Calculated properties

C5H5NS3 (P-1) by r2SCAN+D3(BJ) => lowest q = 0 optical phonon frequency ν_opt (minus sign if imaginary) 39.73 1/cm
AlYB2O6 (R-3) by SevenNet-0 (machine-learned potential) => lowest q = 0 optical phonon frequency ν_opt (minus sign if imaginary) 148.5 1/cm
Ga2CdS2Se2 (P1) by PET-OMat-S (machine-learned potential) => lowest q = 0 optical phonon frequency ν_opt (minus sign if imaginary) 69.33 1/cm
Al2Cu4Co (I4mm) by MACE-MPA-0 (machine-learned potential) => lowest q = 0 optical phonon frequency ν_opt (minus sign if imaginary) 64.04 1/cm
SnEu3SeTe3 (R3m) by MACE-MPA-0 (machine-learned potential) => lowest q = 0 optical phonon frequency ν_opt (minus sign if imaginary) 35.36 1/cm
Pd8CuNiIn6 (I4/mmm) by SevenNet-l3i5 (machine-learned potential) => lowest q = 0 optical phonon frequency ν_opt (minus sign if imaginary) 17.22 1/cm
Ni3AuSn2Sb (Cm) by DFT-PBEsol => lowest q = 0 optical phonon frequency ν_opt (minus sign if imaginary) 70.07 1/cm
Al3Te4 (C2/m) by PET-OMat-S (machine-learned potential) => lowest q = 0 optical phonon frequency ν_opt (minus sign if imaginary) 57.55 1/cm
Ni3Co3Fe (P63/m) by DFT-r2SCAN => lowest q = 0 optical phonon frequency ν_opt (minus sign if imaginary) 161.8 1/cm
hcp nickel (P63/mmc), -3% biaxial strain parallel to (10-10) by MEAM (force field) => lowest q = 0 optical phonon frequency ν_opt (minus sign if imaginary) 173.6 1/cm
Hg2Ba2AsSbF2 (P4mm) by PET-MAD-S 1.6 (machine-learned potential) => lowest q = 0 optical phonon frequency ν_opt (minus sign if imaginary) 32.26 1/cm
Hf3Ni3Ge2Si (P-62m) by PET-OMat-S (machine-learned potential) => lowest q = 0 optical phonon frequency ν_opt (minus sign if imaginary) 74.02 1/cm
PbSiO4 (F-43m), constrained to the SnSiO4 lattice by DFT-HSE06 => lowest q = 0 optical phonon frequency ν_opt (minus sign if imaginary) -214.9 1/cm
MoCs4S4 (P-43m) by DFT-PBEsol => lowest q = 0 optical phonon frequency ν_opt (minus sign if imaginary) 28.04 1/cm
In2AuIrLi4 (P-6m2) by PET-MAD-S 1.6 (machine-learned potential) => lowest q = 0 optical phonon frequency ν_opt (minus sign if imaginary) 29.29 1/cm
Ta2Co2Ag (P4/mbm) by DFT-HSE06 => lowest q = 0 optical phonon frequency ν_opt (minus sign if imaginary) 71.97 1/cm
Cs2Cd2AsBi (P4mm) by DFT (LDA) => lowest q = 0 optical phonon frequency ν_opt (minus sign if imaginary) 38.71 1/cm
BeHgMgS3 (P3m1) by DFT-PBEsol => lowest q = 0 optical phonon frequency ν_opt (minus sign if imaginary) 38.70 1/cm
MgTi2TaO6 (R3) by CHGNet 0.3.0 (machine-learned potential) => lowest q = 0 optical phonon frequency ν_opt (minus sign if imaginary) -51.26 1/cm
InIrSr2O6 (C2/m) by MACE-MPA-0 (machine-learned potential) => lowest q = 0 optical phonon frequency ν_opt (minus sign if imaginary) 74.46 1/cm
ZnPbTe2 (R-3m) by SevenNet-0 (machine-learned potential) => lowest q = 0 optical phonon frequency ν_opt (minus sign if imaginary) -32.85 1/cm
Al2LiAgTe4 (I-4) by PET-OMat-S (machine-learned potential) => lowest q = 0 optical phonon frequency ν_opt (minus sign if imaginary) 38.66 1/cm
Zn5ZrSc4 (P4/mmm) by PET-OMAD-S (machine-learned potential) => lowest q = 0 optical phonon frequency ν_opt (minus sign if imaginary) 65.91 1/cm
Nb5TiSi3 (R3) by PET-OMat-S (machine-learned potential) => lowest q = 0 optical phonon frequency ν_opt (minus sign if imaginary) 116.4 1/cm
TiNbCo2Si4 (P-4m2) by DFT-PBEsol => lowest q = 0 optical phonon frequency ν_opt (minus sign if imaginary) -130.9 1/cm
SrSbO3 (C2/m) by DFT-PBEsol => lowest q = 0 optical phonon frequency ν_opt (minus sign if imaginary) 67.43 1/cm, strong optical absorption onset E_onset at 10 μm⁻¹ 1.764 eV, reflectivity R(λ = 589 nm) 38.88 %, refractive index at 589 nm 2.533, Im(ñ) at 589 nm 2.024, refractive index at 193 nm 2.244
SnPb4Se2Te3 (Imm2) by GFN1-xTB (tight binding) => lowest q = 0 optical phonon frequency ν_opt (minus sign if imaginary) -70.16 1/cm
CuFe3Si4 (R3) by PET-OMat-S (machine-learned potential) => lowest q = 0 optical phonon frequency ν_opt (minus sign if imaginary) 171.5 1/cm
Sn2AlFe3 (P6/mmm) by DFT-PBEsol => lowest q = 0 optical phonon frequency ν_opt (minus sign if imaginary) 112.1 1/cm
Ba3GeAlSn2 (Imm2) by DFT-HSE06 => lowest q = 0 optical phonon frequency ν_opt (minus sign if imaginary) 39.86 1/cm
Ru2LaScO6 (C2/m) by MACE-MPA-0 (machine-learned potential) => lowest q = 0 optical phonon frequency ν_opt (minus sign if imaginary) -262.1 1/cm
Ag8Si (I4/mmm) by GFN1-xTB (tight binding) => lowest q = 0 optical phonon frequency ν_opt (minus sign if imaginary) 63.69 1/cm